Simulation summary

OH-terminated amorphous HfO2 (6.7 OH nm⁻²), reaction [C6H4N3]* + HfCp(NMe2)3 → NMe2* + [C6H4N3]Hf(C5H5)(NMe2)2* (HfCp(NMe2)3 = (cyclopentadienyl)tris(dimethylamido)hafnium) at a full inhibitor layer of benzotriazole (bound by benzotriazole + OH* → C6H4N3* + H2O; 4.2 per nm²), supercell area 1.19 nm², p_gas = 10 Pa by transition-state theory on rev-vdW-DF2//r²SCAN+rVV10 (remark: not checked against measurements; a higher saddle may lie on the way; from a constrained structure, not a true saddle; one patch of a glass that a learned potential made; with estimated vibrations) → Arrhenius activation energy of the reaction from the adsorbed state at 250 °C 2.94 eV, log10(k/s⁻¹) from the adsorbed state at 250 °C -20.3, log10 γ (γ = reaction probability per collision) at 250 °C -32.5